DFT results

formula, case, method, remark, κ_lat at 300 K with the defects modeled as pure mass disorder [W/(m·K)], lattice thermal conductivity at 300 K with defect scattering from force-constant changes only [W/(m·K)]
cubic diamond (carbon), "substitutional copper atom, q = -1, S = 2/2, without phonon–carrier scattering, n_def = 1×10²⁰ cm⁻³", HSE06 (partly with r2SCAN force constants) + T-matrix and Boltzmann transport, "the same calculation in r2SCAN missed its lab check on dopants that give free carriers; leaves out scattering by the defect's spin or reorientation; rough, as its spin state depends on the k-points", 704, 568